CsFeF6 (space group R-3), wavelength: 193 / HSE06 with independent particles / α at 193 nm based on the HSE06 electronic structure 64.04 per μm / ε∞ (HSE06-IPA) 2.91 / constringence from HSE06 hybrid-functional bands 16.2
Sc2Ti3O9 (space group C2/c) / HSE06 / calculated smallest direct band-gap energy Eg,dir 4.45 eV
CuVO3 (space group R3c) / r2SCAN+U / volume per atom 9.8 Å³/atom
ordered InAs0.5P0.5 (space group P-4m2), temperature: 300 / Boltzmann equation in PET-MAD, on a structure that the potential relaxed and DFT didn't / coherence fraction κC/κL at 300 K (MLIP, BTE) 0.10 % / relative weight of the four-phonon channel in the scattering of phonons that carry heat, from MLIP-based Boltzmann transport at 300 K 21.7 % / Λ at κ_cum/κL = 0.5 (MLP-based phonon BTE, 300 K) 895.9 nm / κL along a at 300 K (MLIP, BTE) 38.37 W/(m K) / lattice thermal conductivity κb at 300 K from BTE calculations with an ML potential 38.37 W/(m K) / c-axis κ_lat at 300 K from Boltzmann transport with a machine-learned force field 34.81 W/(m K)
GeSi4As4 (space group Pa-3) / r2SCANh / volume per atom 21.5 Å³/atom
Zr2NbTe7(211) slab (space group I4/mmm) / r2SCAN+rVV10 / surface energy per unit area 0.77 J/m^2
TiFeIrAl (space group F-43m) / r2SCAN with the gap of HSE06, with independent particles / 365 nm k value of the film 2.60 / refractive index n of the film at 365 nm 4.93
CaPb4Se5 (space group P4/nmm) / strained cells' levels (r2SCAN, without spin-orbit coupling) / deformation potential constant for holes 2.8 eV
BiAl2S4 (space group P4/nnc) / r²SCAN / volumetric mass density 3.75 g/cm^3 / energy above the convex hull of competing phases -41 meV/atom / cohesive energy 4.07 eV/atom
CaBeGe (space group I4_1md) / r²SCAN / volumetric mass density 3.51 g/cm^3 / energy above the convex hull of competing phases 85 meV/atom / cohesive energy 3.68 eV/atom / DOS at the Fermi level 0.32 per eV per atom
Zr3Mo3SiC5 (space group R3m) / r²SCAN / volume per atom 12.3 Å³/atom
CaB2C14(010) slab (space group Imm2) / r²SCAN / VBM depth below vacuum 1.88 eV
Pt2Al3O6H (space group P-3m1) / r2SCAN+D4 / G-modulus 103 GPa / Young's modulus 268 GPa
W3Tc (space group Fm-3m) / r²SCAN (remark: with spin-orbit coupling) / energy above the convex hull of competing phases 62 meV/atom
ZnBeS2 (space group P-4m2) / a fit to the RPA's screening (on r2SCAN's bands) / range-separation parameter 1.31 Å⁻¹
CdGa4ON4 (space group R3m) / DD-r2SCANH with spin-orbit coupling / DD-r2SCANH minimum direct gap minus fundamental gap 0.00 eV
Cu2ZnGaSi2P3S3(101) slab (space group P2) / r2SCAN+rVV10 (remark: may be polar) / surface energy per unit area 0.98 J/m^2
LaOSe(10-1) slab (space group P2_1/c) / r²SCAN / surface energy per unit area 0.52 J/m^2
BaCdTi2O6 (space group Fm-3m) / HSE06 / high-frequency relative permittivity 5.76 / lowest optical phonon frequency at Γ -226 cm⁻¹ / wavenumber of the highest vibrational mode at the Brillouin zone center with TO–LO splitting 839 cm⁻¹
BaZnBr4 (space group Pnna), temperature: 300 / HSE06 / HSE06 κph(300 K) along the crystallographic c axis from the Peierls–Boltzmann equation 0.32 W/(m K)
Nb3VO8 (space group P-4m2), wavelength: 633, thickness: 10 / r²SCAN / reflectance difference between polarizations at 633 nm 28 points / ⟨σ_abs⟩/V over the 400–700 nm band for a small sphere in H₂O 16.4 μm² per μm³ / ⟨σ_abs⟩/V over the 700–1350 nm band for a small sphere in H₂O 14.5 μm² per μm³ / mean imaginary relative permittivity ε″ due to interband transitions in the 800–2500 nm range 11.2
CaCu3Co4O12 (space group Im-3) / r²SCAN / E_form -1.27 eV/atom
Ca8MgNiPtCd (space group Imm2), wavelength: 633, thickness: 10 / r²SCAN / ⟨σ_abs⟩/V over the 400–700 nm band for a small sphere in H₂O 44.6 μm² per μm³ / ⟨σ_abs⟩/V over the 700–1350 nm band for a small sphere in H₂O 6.5 μm² per μm³ / mean imaginary relative permittivity ε″ due to interband transitions in the 800–2500 nm range 31.5
ordered Cu3Ta0.5Nb0.5Te4 (space group F-43m), temperature: 300 / Boltzmann equation in PET-MAD, on a structure that the potential relaxed and DFT didn't / mean lattice thermal conductivity κL at 300 K (BTE, machine learning potential) 5.40 W/(m K) / κL along the highest-κL direction (BTE, MLIP, 300 K) 5.40 W/(m K) / min. principal κL (300 K, BTE, MLIP) 5.40 W/(m K) / ratio of largest to smallest principal lattice thermal conductivity at 300 K from the phonon Boltzmann equation with a machine-learnt potential 1.00 / Tr(κL)/3 of the isotope-pure crystal at 300 K from the phonon Boltzmann equation with an ML interatomic potential 5.48 W/(m K) / average fractional linewidth Γ/ω at T = 300 K from the phonon BTE with an ML potential 1.33 %